Calculated properties

BEEF-vdW gives a neutral Co vacancy in Mg2CoZn3 in R-3m (24-atom cell) a density of states within about 0.4 eV of the Fermi level of 0.517 states/eV per atom, a spin polarisation near the Fermi level of -19.84 %, a net spin moment of the cell of 2.263 μB and a largest spin moment on one atom of 0.741 μB.
BEEF-vdW gives a neutral In vacancy (V_In) (site 2 of 4) in ZnIn5Te8 in C2 (28-atom cell) a density of states within about 0.4 eV of the Fermi level of 0.297 states/eV per atom.
DFT-LDA gives a neutral Te vacancy (V_Te) (site 1 of 3) in Y6InTe5 in C2/m (36-atom cell) a density of states within about 0.4 eV of the Fermi level of 0.467 states/eV per atom.
vdW-DF-cx gives a Cl dopant on an O site (Cl_O) (site 1 of 2) in LaCoO3 in Pnma (8.33% Cl) a density of states within about 0.4 eV of the Fermi level of 0.596 states/eV per atom, a spin polarisation near the Fermi level of -45.39 %, a net spin moment of the cell of 5.268 μB and a largest spin moment on one atom of 1.911 μB.
r²SCAN gives an In dopant on a Ge site (In_Ge) in LaFe3Ge2 in P63/mmc (1 in 12) a density of states within about 0.4 eV of the Fermi level of 0.642 states/eV per atom, a spin polarisation near the Fermi level of -29.18 %, a net spin moment of the cell of 42.97 μB and a largest spin moment on one atom of 2.858 μB.
HSEsol predicts that Y2OsNiGe4 in Pm has a density of states within about 0.4 eV of the Fermi level of 0.390 states/eV per atom.
HSE gives Y4CNSe2 in P2/m a density of states within about 0.4 eV of the Fermi level of 0.220 states/eV per atom.
vdW-DF-cx predicts that Co2NiAu6Ga6 in R3 has a density of states within about 0.4 eV of the Fermi level of 0.612 states/eV per atom.